First-principles data

tetragonal MgMnTeO₆ (P4₂nm) was studied in HSE06, where its theoretical band-gap energy equals 2.12 eV.
hexagonal Si₂Te₃ (P6₁22) was studied in HSE06, where its theoretical band-gap energy equals 2.56 eV. Experimentally, Si2Te3 (hexagonal, P-31c) has a band gap of 1.89 eV.
Within HSE06, orthorhombic CsNaSnF₆ (Pbcn) is found to have a theoretical band-gap energy of 7.84 eV.
trigonal Sr₂Te₇O₁₆ (P3) was studied in HSE06, where its theoretical band-gap energy equals 4.48 eV.
trigonal LiCa₅Mg₉P₉S (P3m1) was studied in HSE06, where its theoretical band-gap energy equals 1.25 eV.
Within r2SCAN, tetragonal GaGeNbO₆ (I4̄) is found to have a theoretical band-gap energy of 2.36 eV.
Mg2Cd2InAsSe4 (R3m) was studied in r2SCAN, where its theoretical band-gap energy equals 0.98 eV.
Within HSE06, monoclinic Cu₂BC₄NI₂ (C2) is found to have a theoretical band-gap energy of 0.16 eV.
Within r2SCAN0, La2W3O12 (C222) is found to have a theoretical band-gap energy of 6.97 eV.
TlBaPbBiAsF5 (Pmn21) was studied in HSE06, where its theoretical band-gap energy equals 0.69 eV.
Within r2SCAN+D4, Ta2Nb2C3S2 (R-3m) is found to have a theoretical band-gap energy of 0.00 eV.
rhombohedral B₉C₂N₉ (R3m) was studied in HSE06, where its theoretical band-gap energy equals 5.06 eV.
Within HSE06, rhombohedral Lu₃YO₆ (R3) is found to have a theoretical band-gap energy of 5.96 eV.
Within HSE06, orthorhombic BaZn₂O₃ (Immm) is found to have a theoretical band-gap energy of 3.14 eV.
orthorhombic Ge₁₃Se₃ (Cmcm) was studied in HSE06, where its theoretical band-gap energy equals 0.25 eV.
tetragonal ZrSiO₄ (I4₁/amd) was studied in HSE06, where its theoretical band-gap energy equals 6.49 eV. Experiment gives it a band gap of 6.5 eV (body-centred tetragonal, approximate).